r²SCAN run on BaPtAuZn2 in I4mm finished: occupation n_5p per Ba atom = 6.0, Ba 5p-band center vs. E_F (occupied states) = -13.61 eV, occupation n_5d per Pt atom = 9.5, Pt 5d-band center vs. E_F (occupied states) = -3.00 eV, occupation n_5d per Au atom = 9.8, Au 5d-band center vs. E_F (occupied states) = -4.87 eV
r2SCAN+rVV10 run on Y2IrTe in R3m finished: occupation n_4d per Y atom = 1.9, Y 4d-band center vs. E_F (occupied states) = -2.69 eV, occupation n_5d per Ir atom = 8.3, Ir 5d-band center vs. E_F (occupied states) = -2.27 eV, occupation n_5s per Te atom = 1.7, Te 5s-band center vs. E_F (occupied states) = -11.59 eV
r²SCAN run on Mg3Rh2Si in Fd-3m finished: occupation n_4d per Rh atom = 8.7, Rh 4d-band center vs. E_F (occupied states) = -2.77 eV, occupation n_3p per Si atom = 3.1, Si 3p-band center vs. E_F (occupied states) = -4.35 eV
r2SCAN+rVV10 run on Rb3LaBi2Te6 in C2/m finished: occupation n_4p per Rb atom = 6.0, normalized first moment of the occupied Rb 4p projected density of states about the VBM = -10.75 eV, occupation n_5d per La atom = 1.8, occupation n_4f per La atom = 0.2, normalized first moment of the occupied La 4f projected density of states about the VBM = -0.48 eV, occupation n_6s per Bi atom = 2.0
r²SCAN run on Ag4S2F3 in C2/c finished: occupation n_4d per Ag atom = 9.8, Ag 4d-band center vs. E_F (occupied states) = -3.08 eV, occupation n_3p per S atom = 4.2, S 3p-band center vs. E_F (occupied states) = -4.37 eV, occupation n_2p per F atom = 5.7, F 2p-band center vs. E_F (occupied states) = -4.29 eV
r²SCAN run on Ni7GeP2 in I4/mmm finished: occupation n_3d per Ni atom = 8.9, Ni 3d-band center vs. E_F (occupied states) = -2.40 eV, occupation n_4s per Ge atom = 1.5, Ge 4s-band center vs. E_F (occupied states) = -10.16 eV, occupation n_4p per Ge atom = 3.2, Ge 4p-band center vs. E_F (occupied states) = -4.87 eV
r2SCAN+U run on quadruple perovskite Cu3CdFe4O12 finished: occupation n_3d per Cu atom = 9.1, Cu 3d-band center vs. E_F (occupied states) = -4.30 eV, occupation n_4d per Cd atom = 10, Cd 4d-band center vs. E_F (occupied states) = -7.41 eV, occupation n_3d per Fe atom = 5.6, Fe 3d-band center vs. E_F (occupied states) = -5.98 eV
r2SCAN+rVV10 run on C15H13Cl2NO2 in P-1 finished: occupation n_2p per N atom = 3.8, normalized first moment of the occupied N 2p projected density of states about the VBM = -5.77 eV, occupation n_3p per Cl atom = 5.0, normalized first moment of the occupied Cl 3p projected density of states about the VBM = -3.74 eV
r²SCAN run on half-Heusler LiInSn in F-43m finished: occupation n_5s per In atom = 1.2, In 5s-band center vs. E_F (occupied states) = -6.69 eV, occupation n_5p per In atom = 2.4, In 5p-band center vs. E_F (occupied states) = -3.44 eV, occupation n_5s per Sn atom = 1.3, Sn 5s-band center vs. E_F (occupied states) = -7.96 eV
r²SCAN run on HfTiRuRh in F-43m finished: occupation n_5d per Hf atom = 2.9, Hf 5d-band center vs. E_F (occupied states) = -3.49 eV, occupation n_3d per Ti atom = 2.7, Ti 3d-band center vs. E_F (occupied states) = -2.79 eV, occupation n_4d per Ru atom = 7.4, Ru 4d-band center vs. E_F (occupied states) = -3.13 eV
r2SCAN+rVV10 run on CuHgSI in Pna21 finished: occupation n_5p per I atom = 5.6, normalized first moment of the occupied I 5p projected density of states about the VBM = -2.84 eV
r²SCAN run on K2ZnSnO4 in I-4 finished: occupation n_3p per K atom = 6.0, normalized first moment of the occupied K 3p projected density of states about the VBM = -12.15 eV, occupation n_3d per Zn atom = 10, normalized first moment of the occupied Zn 3d projected density of states about the VBM = -4.10 eV, occupation n_5s per Sn atom = 0.7, normalized first moment of the occupied Sn 5s projected density of states about the VBM = -5.84 eV
r²SCAN run on MgRu2Sn2 in P4/mbm finished: occupation n_4d per Ru atom = 7.8, Ru 4d-band center vs. E_F (occupied states) = -2.21 eV, occupation n_5s per Sn atom = 1.3, Sn 5s-band center vs. E_F (occupied states) = -8.42 eV, occupation n_5p per Sn atom = 2.8, Sn 5p-band center vs. E_F (occupied states) = -3.86 eV
r²SCAN run on Zn2OSe in I-42d finished: occupation n_3d per Zn atom = 10, normalized first moment of the occupied Zn 3d projected density of states about the VBM = -5.93 eV, occupation n_2p per O atom = 5.4, normalized first moment of the occupied O 2p projected density of states about the VBM = -3.75 eV, occupation n_4p per Se atom = 5.2, normalized first moment of the occupied Se 4p projected density of states about the VBM = -2.18 eV
r²SCAN run on Sc3Hf4Zr2 in P-1 finished: occupation n_3d per Sc atom = 1.8, Sc 3d-band center vs. E_F (occupied states) = -1.10 eV, occupation n_5d per Hf atom = 3.1, Hf 5d-band center vs. E_F (occupied states) = -1.34 eV, occupation n_4d per Zr atom = 3.2, Zr 4d-band center vs. E_F (occupied states) = -1.38 eV
r²SCAN run on Ba2Mg2Ag in C2/c finished: occupation n_5p per Ba atom = 6.0, Ba 5p-band center vs. E_F (occupied states) = -14.35 eV, occupation n_4d per Ag atom = 9.9, Ag 4d-band center vs. E_F (occupied states) = -4.87 eV
r2SCAN+rVV10 run on Tl4La3YS8 in R-3m finished: occupation n_4d per Y atom = 1.7, occupation n_3p per S atom = 4.7, normalized first moment of the occupied S 3p projected density of states about the VBM = -2.18 eV
r²SCAN run on ZrTi2NiPd3As4 in Pm finished: occupation n_4d per Zr atom = 3.1, Zr 4d-band center vs. E_F (occupied states) = -3.04 eV, occupation n_3d per Ti atom = 2.9, Ti 3d-band center vs. E_F (occupied states) = -2.21 eV, occupation n_3d per Ni atom = 8.9, Ni 3d-band center vs. E_F (occupied states) = -2.16 eV
r2SCAN+rVV10 run on C36H20N10O10Pb2 in P-1 finished: occupation n_6s per Pb atom = 1.9, normalized first moment of the occupied Pb 6s projected density of states about the VBM = -5.01 eV, occupation n_6p per Pb atom = 1.0, normalized first moment of the occupied Pb 6p projected density of states about the VBM = -3.05 eV, occupation n_2p per C atom = 2.7, normalized first moment of the occupied C 2p projected density of states about the VBM = -5.05 eV
r2SCAN+rVV10 run on Cs4SrCa3Br12 in Im-3m finished: occupation n_5p per Cs atom = 6.0, normalized first moment of the occupied Cs 5p projected density of states about the VBM = -6.65 eV, occupation n_4p per Br atom = 5.8, normalized first moment of the occupied Br 4p projected density of states about the VBM = -1.04 eV
r²SCAN run on CuNiZrTe3 in C2/m finished: occupation n_3d per Cu atom = 9.8, Cu 3d-band center vs. E_F (occupied states) = -2.80 eV, occupation n_3d per Ni atom = 8.9, Ni 3d-band center vs. E_F (occupied states) = -1.76 eV, occupation n_4d per Zr atom = 3.0, Zr 4d-band center vs. E_F (occupied states) = -2.65 eV
r²SCAN run on La2Ga2Ge in Cmcm finished: occupation n_4p per Ga atom = 2.1, Ga 4p-band center vs. E_F (occupied states) = -2.45 eV, occupation n_4s per Ge atom = 1.3, Ge 4s-band center vs. E_F (occupied states) = -8.38 eV, occupation n_4p per Ge atom = 2.9, Ge 4p-band center vs. E_F (occupied states) = -2.22 eV
r²SCAN run on Ni7InGe2 in I4/mmm finished: occupation n_3d per Ni atom = 8.9, Ni 3d-band center vs. E_F (occupied states) = -1.86 eV, occupation n_5s per In atom = 1.3, In 5s-band center vs. E_F (occupied states) = -6.81 eV, occupation n_5p per In atom = 2.5, In 5p-band center vs. E_F (occupied states) = -3.77 eV
r²SCAN run on YZrRu6B4 in Pmmm finished: occupation n_4d per Y atom = 1.9, Y 4d-band center vs. E_F (occupied states) = -2.38 eV, occupation n_4d per Zr atom = 2.8, Zr 4d-band center vs. E_F (occupied states) = -2.27 eV, occupation n_4d per Ru atom = 7.2, Ru 4d-band center vs. E_F (occupied states) = -2.81 eV